{"compound": "NiAl (nickel monoaluminide)", "system": "(110) slab, film thickness ~8 Å", "method": "DFT-LDA", "work function Φ [eV]": 4.94}
{"compound": "NiPt", "system": "(100) slab, thickness ≈ 9 Å, indexed as {111} in the underlying cubic cell, Ru substituted for the outermost Pt", "method": "DFT-LDA", "remark": "doubtful", "work function Φ [eV]": 5.50}
{"compound": "AuCuSn2", "system": "(010) slab, ~11 Å slab cut parallel to {0001} of the hexagonal parent structure, with Si occupying the outermost Sn sites", "method": "GGA-PBEsol", "work function Φ [eV]": 4.77}
{"compound": "tetragonal YB2C2", "space_group": "P4/mbm", "system": "(1 0 1) slab, 5.8 Å thick film", "method": "GGA-PBEsol", "work function Φ [eV]": 3.51}
{"compound": "hexagonal CoCu", "space_group": "P-6m2", "system": "(11-20) slab, 8.6 Å thick film", "method": "GGA-PBEsol", "work function Φ [eV]": 4.58}
{"compound": "TiTa", "space_group": "Cmmm", "system": "(010) surface, 9.2 Å film", "method": "GGA-PBEsol", "work function Φ [eV]": 4.73}
{"compound": "tetragonal Ca2Au2Pb", "space_group": "P4/mbm", "system": "(1 0 0) slab, 7.9 Å thick film", "method": "GGA-PBEsol", "work function Φ [eV]": 3.29}
{"compound": "orthorhombic Ta2NbP3", "space_group": "Amm2", "system": "(0 1 0) slab, 6.6 Å thick film", "method": "GGA-PBEsol", "remark": "doubtful: the cells may differ in a second way, such as a distortion that only some of them made, so their differences needn't come from the stated change", "work function Φ [eV]": 4.40}